Simulation summary

Formula, Symmetry, Functional, Result
MgNiAu6, P4/mmm, DFT-r2SCAN, average interband dielectric loss factor ε″ over the 800–2500 nm band 39
C₁₇H₁₆N₄, Pc, r²SCAN+rVV10, pressure derivative of the band gap 28.0 meV/GPa; calculated change in band gap per unit volumetric strain -0.33 eV; calculated derivative of the smallest direct gap with respect to ln V -0.36 eV; incompressibility K 11.7 GPa